Task: estimate the r2SCAN+rVV10//rev-vdW-DF2 result for the surface reaction MoCl4(ads) + BH2(ads) → MoCl3(ads) + BH2Cl(ads) on Mo(110) (remark: the same calculation in rev-vdW-DF2 missed its lab check; only an estimate, as no saddle converged; the top lies below the separated reactants or products).
Answer: activation energy relative to the separately adsorbed reactants 1.19 eV

Task: estimate the optB88-vdW//rev-vdW-DF2 result for the reaction CH3C(CH)(CH3)NH2* + O* → CH3C(C)(CH3)NH2* + OH* on the Ru(0001) surface (remark: the same calculation in rev-vdW-DF2 missed its lab check).
Answer: activation energy relative to the separately adsorbed reactants 1.45 eV